Calculated properties

Task: estimate the r2SCAN meta-GGA result for PbO (P63/mmc, no. 194).
Answer: mass density 10.63 g/cm³, average nearest-neighbour interatomic distance 2.596 Å, a-axis lattice constant 3.577 Å, lattice parameter c 6.294 Å and average distance from the Pb site to its 6 nearest neighbors 2.596 Å
Measurements on PbO (α, P4/nmm) find a density of 9.13 g/cm³.

Task: estimate the r2SCAN meta-GGA result for La2ZrN3 (P-3m1).
Answer: mass density 7.182 g/cm³, average nearest-neighbour interatomic distance 2.444 Å, a-axis lattice constant 3.491 Å, lattice parameter c 9.006 Å and average distance from the La site to its 6 nearest neighbors 2.611 Å

Task: estimate the r2SCAN meta-GGA result for Ni2Al (I4/mmm).
Answer: mass density 7.100 g/cm³, average nearest-neighbour interatomic distance 2.431 Å, a-axis lattice constant 2.792 Å, lattice parameter c 8.664 Å and average distance from the Ni site to its 13 nearest neighbors 2.587 Å

Task: estimate the DFT (PBEsol) result for LaPtSn2Si (I4mm, no. 107).
Answer: mass density 8.877 g/cm³, average nearest-neighbour interatomic distance 2.665 Å, a-axis lattice constant 4.654 Å, lattice parameter c 10.36 Å and average distance from the La site to its 17 nearest neighbors 3.505 Å

Q: What does r2SCAN meta-GGA give for PtAgCu (I4mm)?
A: The mass density is 13.88 g/cm³, the average nearest-neighbour interatomic distance is 2.631 Å, the a-axis lattice constant is 2.802 Å, the lattice parameter c is 11.17 Å and the average distance from the Pt site to its 12 nearest neighbors is 2.756 Å.

Task: estimate the r2SCAN meta-GGA result for SrSn3Se4 (Cmmm, no. 65).
Answer: mass density 5.545 g/cm³, average nearest-neighbour interatomic distance 3.038 Å, a-axis lattice constant 8.643 Å, lattice parameter b 12.21 Å, lattice parameter c 4.312 Å and average distance from the Sr site to its 6 nearest neighbors 3.079 Å

Q: What does DFT (PBEsol) give for CaZn (Pm-3m, no. 221)?
A: The mass density is 3.717 g/cm³, the average nearest-neighbour interatomic distance is 3.128 Å, the a-axis lattice constant is 3.612 Å and the average distance from the Ca site to its 8 nearest neighbors is 3.128 Å.
When CaZn (CrB type, Cmcm) is measured, the density is 3.23 g/cm³ (X-ray density, X-ray diffraction).

Task: estimate the r2SCAN meta-GGA result for HgCdSSe (R3m, no. 160).
Answer: mass density 6.422 g/cm³, average nearest-neighbour interatomic distance 2.578 Å, a-axis lattice constant 4.268 Å, lattice parameter c 20.85 Å and average distance from the Hg site to its 4 nearest neighbors 2.612 Å

Task: estimate the r2SCAN meta-GGA result for ZrIr2Pd (P4/mmm).
Answer: mass density 15.49 g/cm³, average nearest-neighbour interatomic distance 2.795 Å, a-axis lattice constant 3.994 Å, lattice parameter c 3.911 Å and average distance from the Pd site to its 12 nearest neighbors 2.805 Å

Q: What does r2SCAN meta-GGA give for MgGaAl (Imma, no. 74)?
A: The mass density is 3.685 g/cm³, the average nearest-neighbour interatomic distance is 2.814 Å, the a-axis lattice constant is 5.379 Å, the lattice parameter b is 5.402 Å, the lattice parameter c is 7.506 Å and the average distance from the Ga site to its 6 nearest neighbors is 2.684 Å.

Q: What does r2SCAN meta-GGA give for CsCl-type FeV (-3% (001) biaxial strain) (remark: doubtful)?
A: The mass density is 7.319 g/cm³, the average nearest-neighbour interatomic distance is 2.507 Å, the shortest V–neighbor distance in the first coordination shell is 2.507 Å, the largest V–ligand distance in the first coordination shell is 2.507 Å and the perpendicular strain ε⊥ along the (001) normal is 1.413 %.

Q: What does HSE06 hybrid DFT give for Hf2ZrSiO8 (I-42m, no. 121)?
A: The mass density is 7.903 g/cm³, the average nearest-neighbour interatomic distance is 1.880 Å, the a-axis lattice constant is 4.941 Å, the lattice parameter c is 10.40 Å and the average distance from the Si site to its 4 nearest neighbors is 1.660 Å.

Task: estimate the r2SCAN meta-GGA result for Na5AuO2Te (P4/mmm).
Answer: mass density 4.096 g/cm³, average nearest-neighbour interatomic distance 2.328 Å, a-axis lattice constant 4.696 Å, lattice parameter c 8.669 Å and average distance from the Na site to its 2 nearest neighbors 2.349 Å

Q: What does r2SCAN meta-GGA give for MgCu2HfTe4 (I-42m)?
A: The mass density is 5.836 g/cm³, the average nearest-neighbour interatomic distance is 2.650 Å, the a-axis lattice constant is 6.232 Å, the lattice parameter c is 12.31 Å and the average distance from the Hf site to its 4 nearest neighbors is 2.743 Å.

Task: estimate the r2SCAN meta-GGA result for Pt3B (P6322, no. 182).
Answer: mass density 18.12 g/cm³, average nearest-neighbour interatomic distance 2.121 Å, a-axis lattice constant 5.070 Å, lattice parameter c 4.908 Å and average distance from the Pt site to its 2 nearest neighbors 2.121 Å

Task: estimate the r2SCAN meta-GGA result for AgPF4 (P4/mmm, no. 123).
Answer: mass density 4.774 g/cm³, average nearest-neighbour interatomic distance 2.204 Å, a-axis lattice constant 3.561 Å, lattice parameter c 5.893 Å and average distance from the P site to its 8 nearest neighbors 2.145 Å

Task: estimate the HSE06 hybrid DFT result for BaSrZnTeO6 (F-43m, no. 216).
Answer: mass density 6.542 g/cm³, average nearest-neighbour interatomic distance 2.123 Å, a-axis lattice constant 8.051 Å and average distance from the Te site to its 6 nearest neighbors 1.918 Å

Task: estimate the r2SCAN meta-GGA result for TaZrCN (P63mc, no. 186).
Answer: mass density 10.44 g/cm³, average nearest-neighbour interatomic distance 2.227 Å, a-axis lattice constant 3.169 Å, lattice parameter c 10.91 Å and average distance from the Zr site to its 6 nearest neighbors 2.337 Å

Q: What does r2SCAN meta-GGA give for SrIrZn (Imma, no. 74)?
A: The mass density is 9.817 g/cm³, the average nearest-neighbour interatomic distance is 2.840 Å, the a-axis lattice constant is 5.462 Å, the lattice parameter b is 5.734 Å, the lattice parameter c is 7.458 Å and the average distance from the Ir site to its 12 nearest neighbors is 2.979 Å.

Task: estimate the r2SCAN meta-GGA result for In4Ga2N3As3 (P3m1).
Answer: mass density 6.045 g/cm³, average nearest-neighbour interatomic distance 2.213 Å, a-axis lattice constant 3.795 Å, lattice parameter c 19.07 Å and average distance from the N site to its 4 nearest neighbors 2.198 Å

Q: What does r2SCAN meta-GGA give for Ba2Hf3S8 (C2/m, no. 12)?
A: The mass density is 4.990 g/cm³, the average nearest-neighbour interatomic distance is 2.607 Å, the a-axis lattice constant is 14.96 Å, the lattice parameter b is 7.624 Å, the lattice parameter c is 6.553 Å and the cell angle beta (conventional cell) is 108.2 degrees.

Q: What does r2SCAN meta-GGA give for L21 ScCo2Sn (-1.5% (001) biaxial strain)?
A: The mass density is 8.066 g/cm³, the average nearest-neighbour interatomic distance is 2.661 Å, the shortest Sc–neighbor distance in the first coordination shell is 2.661 Å, the largest Sc–ligand distance in the first coordination shell is 2.661 Å and the perpendicular strain ε⊥ along the (001) normal is 1.302 %.

Task: estimate the r2SCAN meta-GGA result for MoSSe (Pnma, no. 62).
Answer: mass density 6.468 g/cm³, average nearest-neighbour interatomic distance 2.486 Å, a-axis lattice constant 9.224 Å, lattice parameter b 3.387 Å, lattice parameter c 6.804 Å and average distance from the Mo site to its 7 nearest neighbors 2.545 Å

Q: What does r2SCAN meta-GGA give for Nb3Co (Pm-3n, no. 223)?
A: The mass density is 8.678 g/cm³, the average nearest-neighbour interatomic distance is 2.602 Å, the a-axis lattice constant is 5.056 Å and the average distance from the Nb site to its 14 nearest neighbors is 2.938 Å.